First-principles data

## W3MoSe3Te5 (space group P3m1), scandium substituting for tungsten (ScW) (next to 6 Se), 1 in 9
SOGGA11 results
remark: doubtful: it includes the strain energy of another functional's geometry
substitution energy: -1.33 eV

## HfZr2TaSe8 (space group C2/m), antimony substituting for selenium (SbSe) (site 4 of 4), 1 in 16
mBEEF results
remark: doubtful: it includes the strain energy of another functional's geometry
substitution energy: 2.52 eV

## LuMn6Sn6 (space group P6/mmm), Pb substituting for Sn (site 2 of 3), 1 in 18
PET-OMat-S (machine-learned potential) results
substitution energy: 0.82 eV

## Bi2Te3-type In2Te3 (space group R-3m), Zr substituting for In, 1 in 14
LDA results
remark: doubtful: it includes the strain energy of another functional's geometry
substitution energy: -1.32 eV